Simulation summary

At the r2SCAN+D3(BJ) level, Te on the Se site in CdAg$_{2}$SiS$_{2}$Se$_{2}$ (C2) (1-in-8 replacement) shows a substitution energy of 0.58 eV.
According to DFT-PBEsol, Ag on the Au site (8-fold site) in Al$_{2}$Au$_{3}$Sr$_{3}$ (P2$_{1}$/m) (1-in-12 replacement) has a substitution energy of 1.01 eV.
According to PET-OMAD-S (machine-learned potential), Ge substituting for Si (site 1 of 3) in Sr2Pt3GaSi4 (C222) (1 in 12) has a substitution energy of 0.38 eV.
At the SOGGA level, P substituting for N (site 2 of 2) in LiCaGaN2 (P21/c) (1 in 16) (remark: doubtful: it includes the strain energy of another functional's geometry) shows a substitution energy of 1.63 eV.
At the DFT-HSE06 level, Pb on the Te site (site 1 of 5) in Ga$_{7}$Te$_{10}$ (R32) (1-in-20 replacement) (remark: doubtful: it includes the strain energy of another functional's geometry) shows a substitution energy of 2.06 eV.
According to DFT-HSE06, Na substituting for Pb in rock-salt PbSe (Fm-3m) (1 in 16) has a substitution energy of -0.28 eV.
According to DFT (LDA), As on the O site (site 3 of 4) in Bi$_{2}$SrO$_{4}$ (C2/m) (1-in-16 replacement) (remark: doubtful: it includes the strain energy of another functional's geometry) has a substitution energy of 5.29 eV.
At the WC level, Sb on the Mg site in VMgO$_{3}$ (Cmcm) (1-in-6 replacement) (remark: doubtful: it includes the strain energy of another functional's geometry) shows a substitution energy of 5.89 eV.
At the DFT (LDA) level, Zn on the Ti site in α2-trititanium aluminide (1-in-18 replacement) (remark: doubtful: it includes the strain energy of another functional's geometry) shows a substitution energy of 0.27 eV.
According to PET-OMat-S (machine-learned potential), Ni on the Si site in Co$_{2}$BaSi$_{2}$ (I4/mmm) (1-in-10 replacement) (remark: doubtful: this method may have relaxed the cell to another structure than the given one) has a substitution energy of 2.54 eV.
According to WC, Al on the Ge site in TiZr$_{2}$GeO$_{8}$ (P2) (1-in-4 replacement) (remark: doubtful: it includes the strain energy of another functional's geometry) has a substitution energy of -1.75 eV.
According to GAM, S on the Br site in HPbSeBr (C2/m) (1-in-6 replacement) (remark: doubtful: it includes the strain energy of another functional's geometry) has a substitution energy of 2.21 eV.